Measurements on unstrained NaF (villiaumite, Fm-3m) find a density of 2.8 g/cm³ (mineral specific gravity).
Task: estimate the DFT-r2SCAN result for rock-salt sodium fluoride (-1% (001) biaxial strain).
Answer: density 2.967 g/cm³, mean distance to the nearest neighbour 2.263 Å, shortest distance from Na to its first shell of neighbours 2.263 Å, longest distance from Na to its first shell of neighbours 2.295 Å and strain normal to the (001) plane 0.409 %

Task: estimate the MS2 result for fluorite-type Al2Cu.
Answer: density of states within about 0.2 eV of the Fermi level 0.277 states/eV per atom and mean Fermi velocity 11.62 10⁵ m/s

Task: estimate the vdW-DF result for Ti2PdZn (P4/mmm) (-1% biaxial strain in the (001) plane).
Answer: density of states within about 0.2 eV of the Fermi level 1.172 states/eV per atom, mean Fermi velocity 2.456 10⁵ m/s, energy relative to the unstrained cell 0.573 meV/atom and mean in-plane stress, positive in tension -0.504 GPa

Q: What does DFT-r2SCAN give for ZrWSn2Se4S4 (C2/m) (+1.5% biaxial (100) strain at constant perpendicular cell length)?
A: The energy relative to the unstrained cell is 2.892 meV/atom and the mean in-plane stress, positive in tension is 1.293 GPa.

Experiment gives GaP (F-43m) a smallest direct gap of 2.74 eV (approximate).
Task: estimate the GW (G0W0 from PBE) result for zinc-blende GaP (F-43m).
Answer: calculated smallest direct gap 2.578 eV

Q: What does DFT-PBEsol give for HfNbTi2O8 (Cmm2) (uniaxial strain ε = -1% along [100])?
A: The longest distance from O to its first shell of neighbours is 2.067 Å and the mean transverse strain is 0.165 %.

Task: estimate the DFT (LDA) result for SnGeTe4 (Cmc21) (-0.75% biaxial strain in the (010) plane).
Answer: density of states within about 0.4 eV of the Fermi level 0.406 states/eV per atom

Q: What does optB88-vdW give for Sc2AlP3 (P-6m2)?
A: The calculated band gap is 0.00 eV.

Q: What does PBE+U give for RbMnSbO4 (Pnma)?
A: The volume is 20.7 Å³ per atom.

Q: What does DFT-PBEsol give for YInTaNbO8 (P2)?
A: The calculated band gap is 3.38 eV.

Q: What does RPBE give for B2 RuAl (Pm-3m) (at 7.5 GPa)?
A: The density of states within about 0.2 eV of the Fermi level is 0.786 states/eV per atom and the mean Fermi velocity is 5.588 10⁵ m/s.

Task: estimate the DFT-PBEsol result for La2CoZrO6 (P4/mmm).
Answer: volume 12.5 Å³ per atom